Calculated properties

Ca2NF [R-3m] / r²SCAN / Pugh's ductility index (B/G) 1.54 / longitudinal speed of sound 6.74 km s⁻¹ / shear wave velocity 3.97 km s⁻¹ / mean sound velocity vm 4.40 km s⁻¹ / ΘD 528 K / minimum lattice thermal conductivity 1.3 W m-1 K-1
TiNiAu2 [Pmmn] / r²SCAN (remark: metallic, and in good metals electrons carry most of the heat) / Pugh's ductility index (B/G) 3.23 / longitudinal speed of sound 4.24 km s⁻¹ / shear wave velocity 1.98 km s⁻¹ / mean sound velocity vm 2.23 km s⁻¹ / ΘD 269 K / minimum lattice thermal conductivity 0.75 W m-1 K-1
NbAsO4 [P-1] / r²SCAN / Pugh's ductility index (B/G) 1.17 / longitudinal speed of sound 4.52 km s⁻¹ / shear wave velocity 2.86 km s⁻¹ / mean sound velocity vm 3.14 km s⁻¹ / ΘD 390 K / minimum lattice thermal conductivity 0.99 W m-1 K-1
BaSr2Zn2 [C2/c] / r²SCAN (remark: metallic, and in good metals electrons carry most of the heat) / Pugh's ductility index (B/G) 2.36 / longitudinal speed of sound 2.53 km s⁻¹ / shear wave velocity 1.31 km s⁻¹ / mean sound velocity vm 1.47 km s⁻¹ / ΘD 129 K / minimum lattice thermal conductivity 0.25 W m-1 K-1
Co3Mn3Ti2O16 [Cm] / r2SCAN+U / Pugh's ductility index (B/G) 1.90 / longitudinal speed of sound 7.43 km s⁻¹ / shear wave velocity 4.13 km s⁻¹ / mean sound velocity vm 4.60 km s⁻¹ / ΘD 632 K / minimum lattice thermal conductivity 1.9 W m-1 K-1
NiPd2Cu2 [C2/m] / r²SCAN (remark: metallic, and in good metals electrons carry most of the heat) / Pugh's ductility index (B/G) 3.14 / longitudinal speed of sound 4.90 km s⁻¹ / shear wave velocity 2.32 km s⁻¹ / mean sound velocity vm 2.61 km s⁻¹ / ΘD 332 K / minimum lattice thermal conductivity 0.97 W m-1 K-1
Hg3UTe2Cl6 [P21/c] / r2SCAN+rVV10 / Pugh's ductility index (B/G) 2.52 / longitudinal speed of sound 2.26 km s⁻¹ / shear wave velocity 1.15 km s⁻¹ / mean sound velocity vm 1.29 km s⁻¹ / ΘD 123 K / minimum lattice thermal conductivity 0.26 W m-1 K-1
MnAu4Zn3 [I4/mmm] / r²SCAN (remark: metallic, and in good metals electrons carry most of the heat) / Pugh's ductility index (B/G) 5.40 / longitudinal speed of sound 3.46 km s⁻¹ / shear wave velocity 1.33 km s⁻¹ / mean sound velocity vm 1.51 km s⁻¹ / ΘD 179 K / minimum lattice thermal conductivity 0.54 W m-1 K-1
Y6ScIn5 [Immm] / r²SCAN (remark: metallic, and in good metals electrons carry most of the heat) / Pugh's ductility index (B/G) 2.16 / longitudinal speed of sound 4.03 km s⁻¹ / shear wave velocity 2.15 km s⁻¹ / mean sound velocity vm 2.41 km s⁻¹ / ΘD 239 K / minimum lattice thermal conductivity 0.52 W m-1 K-1
NiAuAs2 [P-3m1] / r²SCAN (remark: metallic, and in good metals electrons carry most of the heat) / Pugh's ductility index (B/G) 9.78 / longitudinal speed of sound 3.75 km s⁻¹ / shear wave velocity 1.12 km s⁻¹ / mean sound velocity vm 1.28 km s⁻¹ / ΘD 148 K / minimum lattice thermal conductivity 0.50 W m-1 K-1
La2Ir4CuGe3 [P-4m2] / r²SCAN (remark: metallic, and in good metals electrons carry most of the heat) / Pugh's ductility index (B/G) 3.10 / longitudinal speed of sound 4.39 km s⁻¹ / shear wave velocity 2.08 km s⁻¹ / mean sound velocity vm 2.34 km s⁻¹ / ΘD 264 K / minimum lattice thermal conductivity 0.68 W m-1 K-1
Ba2GeTe2S2 [P21/m] / r2SCAN+rVV10 / Pugh's ductility index (B/G) 1.96 / longitudinal speed of sound 3.28 km s⁻¹ / shear wave velocity 1.81 km s⁻¹ / mean sound velocity vm 2.02 km s⁻¹ / ΘD 189 K / minimum lattice thermal conductivity 0.38 W m-1 K-1
Rb3BS3 [P21/c] / r2SCAN+rVV10 / Pugh's ductility index (B/G) 2.04 / longitudinal speed of sound 3.14 km s⁻¹ / shear wave velocity 1.71 km s⁻¹ / mean sound velocity vm 1.91 km s⁻¹ / ΘD 185 K / minimum lattice thermal conductivity 0.39 W m-1 K-1
C9H11AlO2Se [P-1] / r2SCAN+rVV10 / Pugh's ductility index (B/G) 2.14 / longitudinal speed of sound 3.12 km s⁻¹ / shear wave velocity 1.68 km s⁻¹ / mean sound velocity vm 1.87 km s⁻¹ / ΘD 253 K / minimum lattice thermal conductivity 0.75 W m-1 K-1
BaMg6Zn4 [P-6m2] / r²SCAN (remark: metallic, and in good metals electrons carry most of the heat) / Pugh's ductility index (B/G) 1.42 / longitudinal speed of sound 4.74 km s⁻¹ / shear wave velocity 2.86 km s⁻¹ / mean sound velocity vm 3.16 km s⁻¹ / ΘD 337 K / minimum lattice thermal conductivity 0.75 W m-1 K-1
RhIr2Pt [P4mm] / r²SCAN (remark: metallic, and in good metals electrons carry most of the heat) / Pugh's ductility index (B/G) 1.89 / longitudinal speed of sound 5.27 km s⁻¹ / shear wave velocity 2.94 km s⁻¹ / mean sound velocity vm 3.27 km s⁻¹ / ΘD 401 K / minimum lattice thermal conductivity 1.1 W m-1 K-1
ZrPt5Si [P4/mmm] / r²SCAN (remark: metallic, and in good metals electrons carry most of the heat) / Pugh's ductility index (B/G) 2.68 / longitudinal speed of sound 4.65 km s⁻¹ / shear wave velocity 2.32 km s⁻¹ / mean sound velocity vm 2.61 km s⁻¹ / ΘD 309 K / minimum lattice thermal conductivity 0.82 W m-1 K-1
MgBeSn2As4 [I-4] / r2SCAN+rVV10 / Pugh's ductility index (B/G) 1.88 / longitudinal speed of sound 4.68 km s⁻¹ / shear wave velocity 2.61 km s⁻¹ / mean sound velocity vm 2.91 km s⁻¹ / ΘD 298 K / minimum lattice thermal conductivity 0.65 W m-1 K-1
BaSrGeO4 [P21/m] / r²SCAN / Pugh's ductility index (B/G) 2.80 / longitudinal speed of sound 4.13 km s⁻¹ / shear wave velocity 2.03 km s⁻¹ / mean sound velocity vm 2.28 km s⁻¹ / ΘD 264 K / minimum lattice thermal conductivity 0.69 W m-1 K-1
Pr2Fe2O3Se2 [I4/mmm] / r²SCAN / Pugh's ductility index (B/G) 1.91 / longitudinal speed of sound 4.83 km s⁻¹ / shear wave velocity 2.68 km s⁻¹ / mean sound velocity vm 2.99 km s⁻¹ / ΘD 345 K / minimum lattice thermal conductivity 0.86 W m-1 K-1
Na2Cu2TeO6 [C2/m] / r²SCAN / Pugh's ductility index (B/G) 1.66 / longitudinal speed of sound 5.35 km s⁻¹ / shear wave velocity 3.09 km s⁻¹ / mean sound velocity vm 3.43 km s⁻¹ / ΘD 443 K / minimum lattice thermal conductivity 1.2 W m-1 K-1
Au3P11 [Cm] / r²SCAN / Pugh's ductility index (B/G) 1.61 / longitudinal speed of sound 4.75 km s⁻¹ / shear wave velocity 2.77 km s⁻¹ / mean sound velocity vm 3.07 km s⁻¹ / ΘD 338 K / minimum lattice thermal conductivity 0.78 W m-1 K-1
Pd2In2Sn [Pmmn] / r²SCAN (remark: metallic, and in good metals electrons carry most of the heat) / Pugh's ductility index (B/G) 3.06 / longitudinal speed of sound 3.96 km s⁻¹ / shear wave velocity 1.89 km s⁻¹ / mean sound velocity vm 2.12 km s⁻¹ / ΘD 231 K / minimum lattice thermal conductivity 0.58 W m-1 K-1
HoCuS2 [Pnma] / r²SCAN / Pugh's ductility index (B/G) 2.36 / longitudinal speed of sound 4.58 km s⁻¹ / shear wave velocity 2.38 km s⁻¹ / mean sound velocity vm 2.67 km s⁻¹ / ΘD 291 K / minimum lattice thermal conductivity 0.70 W m-1 K-1